Mg2AuIn (Pmm2) | PET-OMat-S (machine-learned potential) | energy of formation: -0.25 eV per atom
orthorhombic Ba₄PbZr₅O₁₅ (No. 65) | PBE | energy of formation: -3.11 eV per atom
trigonal AgCo (No. 156) | vdW-DF-cx (remark: doubtful: it includes the strain energy of another functional's geometry) | energy of formation: 0.28 eV per atom
Gd2MnGa8 (P4/mmm) | PBE+U | energy of formation: -0.40 eV per atom
orthorhombic InAuO (No. 67) | LDA (remark: doubtful: it includes the strain energy of another functional's geometry) | energy of formation: -0.36 eV per atom
BaCo2AsPO8 (R3) | PBE | energy of formation: -1.74 eV per atom
ZnCdGa4Se8 (C2) | PET-OMat-S+D3(BJ) (machine-learned potential) | energy of formation: -0.60 eV per atom
trigonal Re₂SSe₃ (No. 156) | PET-OMat-S (machine-learned potential) (remark: doubtful: it includes the strain energy of another functional's geometry) | energy of formation: -0.12 eV per atom
trigonal Hf₅VC₄ (No. 164) | PBEsol | energy of formation: -0.67 eV per atom
tetragonal TiSiO₄ (No. 113) | PBEsol | energy of formation: -2.90 eV per atom
trigonal YScO₃ (No. 156) | r²SCAN (remark: doubtful: it includes the strain energy of another functional's geometry) | energy of formation: -3.80 eV per atom
NaSnS2 (Fd-3m) | PBEsol | energy of formation: -0.72 eV per atom